NiCoPd2Te6 (R3) by r2SCAN meta-GGA → Curie temperature 101 K, mean field temperature 141 K, magnon bandwidth 60 meV
Ba3IrO7 (P4/mbm) by r2SCAN meta-GGA → Curie temperature 22 K, mean field temperature 27 K, Curie Weiss temperature 27 K, magnon bandwidth 28 meV
Y2Ni9Ga (Cmmm) by r2SCAN meta-GGA → Curie temperature 152 K, mean field temperature 212 K, Curie Weiss temperature 211 K
NaEuAlH6 (F-43m) by r²SCAN+U → Curie temperature 15 K, mean field temperature 19 K, Curie Weiss temperature 19 K, magnon bandwidth 1.9 meV, spin wave stiffness 6.2 meV Å², exchange stiffness 0.18 pJ/m
BaLa2VN4 (Cmcm) by r2SCAN meta-GGA → Curie temperature 49 K
cubic double perovskite Ba2CaOsO6 by r2SCAN meta-GGA → Curie temperature 68 K